ZrTaNi2Ge4 (P4mm) by DFT-PBEsol -> electronic density of states near the Fermi level (within about 0.4 eV) 0.614 states/eV per atom
Hf2ZrNbS8 (Pm), neutral V_S (site 1 of 8), 24-atom simulation cell by TASK -> electronic density of states near the Fermi level (within about 0.4 eV) 0.344 states/eV per atom
LaPdAgSn2 (P4/nmm), (100) surface, 9.1 Å film by rMS-RPBEl -> electronic density of states near the Fermi level (within about 0.2 eV) 0.652 states/eV per atom
In2Al5As6Sb (Cm), Pb_Al (site 1 of 5), substituted fraction x = 1/10 by DFT-r2SCAN -> a 18.30 angstrom, unit cell dimension b 4.199 angstrom, c-axis length 10.18 angstrom, average of the 4 shortest interatomic distances from the doping site 2.792 angstrom, change in average atomic volume 3.061 %
Ga7P4As3 (Cm), Hg substituting for Ga (site 7 of 7), 1 in 14 by revTPSS (remark: doubtful: it includes the strain energy of another functional's geometry) -> substitution energy 1.82 eV
ordered In0.5Al0.5P0.25Sb0.25As0.5 (Cmm2) by DFT (LDA) -> CBM effective mass 0.07 mₑ
Sc2Pt5Zn (Pbam) by DFT-PBEsol -> θD^el 333.6 K
delafossite CuGaO2 (R-3m), Pd substituting for Cu, 14.3% Pd by DFT-PBEsol (remark: doubtful: the moment doesn't fit the electron count, so bands are partly filled on this k-mesh) -> total spin magnetic moment of the cell 0.778 μ_B, highest spin moment of any atom 0.224 μ_B
ZnIn2 (Fm-3m) by DFT (LDA) (remark: doubtful) -> electronic density of states near the Fermi level (within about 0.4 eV) 0.328 states/eV per atom
Y2PtTe (11-20) (R3m), film thickness 8.3 Å by MVS -> work function 3.27 eV
Li8Pb3 (110) (C2/m), film thickness 8.1 Å by r2SCAN+rVV10+SOC -> electronic density of states near the Fermi level (within about 0.2 eV) 0.412 states/eV per atom
Al3BN2P2 (P3m1), (11-20) surface, 8.2 Å film by SCAN+rVV10 -> calculated minimum vertical band gap 1.500 eV
La6ZnBi2 (P-62m) by DFT-PBEsol -> formation energy -0.54 eV per atom
Li2UN2 (P-3m1), neutral Li_U, 30-atom supercell, referenced to the pure elements by DFT-PBEsol -> ΔEf -0.53 eV
Heusler FeCo2Ge, Si_Co, substituted fraction x = 1/16 by DFT-r2SCAN -> a 5.732 angstrom, average of the 8 shortest interatomic distances from the doping site 2.535 angstrom, change in average atomic volume 1.515 %
thallous chloride (Fm-3m), Mg_Tl, substituted fraction x = 1/16 by DFT (LDA) -> substitution energy -0.69 eV
Ag2CrGaF8 (Cmmm) by DFT-PBEsol (remark: without LO-TO splitting) -> ω_max(Γ) 549 1/cm
SnGe4Si (Pm), Pb substituting for Sn (next to 3 Ge and 1 Si), 1 in 4 by rev-vdW-DF2 -> electronic density of states near the Fermi level (within about 0.4 eV) 0.078 states/eV per atom
InSnVBr6 (P312), S_Br, substituted fraction x = 1/18 by DFT-PBEsol -> total spin magnetic moment of the cell 5 μ_B, highest spin moment of any atom 1.971 μ_B
Co3IrAl3Ga (Pmmm) by DFT-r2SCAN -> formation energy -0.57 eV per atom
monoclinic zinc tungsten oxide by DFT-HSE06 -> calculated maximum gap around the Fermi energy 4.326 eV, calculated HOMO-LUMO energy gap ΔEHL 4.326 eV
HfPt8 (100) (I4/mmm), film thickness 8.4 Å by DFT-HSE06 -> work function 5.28 eV
rubidium chloride (R3m), Sr_Rb (site 1 of 2), substituted fraction x = 1/14 by DFT-r2SCAN (remark: doubtful) -> total spin magnetic moment of the cell 0.000 μ_B, highest spin moment of any atom 0.000 μ_B
nickel sulphide (P4_2/mmc) by PBEsol+DMFT -> largest screened d-shell local moment in the paramagnetic phase 0.153 μ_B, largest instantaneous d-electron local moment 1.004 μ_B, quasiparticle mass enhancement 1.513